Computed values

Calculations on EuRe2Si2 (I4/mmm) with r2SCAN yield an E_form of -0.38 eV per atom. With r2SCAN, we obtain for Cd2B2O5 (P-1) an E_form of -2.06 eV per atom. With r2SCAN+U, we obtain for the silver iron oxide Ag3Fe2O5 (C2/m) an E_form of -0.95 eV per atom. Calculations on intermetallic LaMgCu2 (Fm-3m) (spin-unpolarized) with PBE yield an E_form of -0.15 eV per atom. Calculations on Mn3GeC (Pm-3m) (spin-unpolarized) with r2SCAN yield an E_form of 0.32 eV per atom. With r2SCAN, we obtain for the lutetium iridium germanide Lu4Ir7Ge6 (Im-3m) an E_form of -0.94 eV per atom. With r2SCAN, we obtain for intermetallic Mn3Ni2Al (P4/mmm) an E_form of -0.31 eV per atom. With r2SCAN+D4, we obtain for (As4S4)(NH3)2 (C2) an E_form of -0.23 eV per atom.